First-principles data

Formula, Symmetry, System, Theory, Density of states within about 0.2 eV of the Fermi level [states/eV per atom], Mean Fermi velocity [10⁵ m/s], Energy relative to the unstrained cell [meV/atom], Shear stress [GPa]
SrCd, Pm-3m, +3.38% shear strain between [001] and [110], r2SCAN meta-GGA, 0.689, 6.236, 2.404, 0.692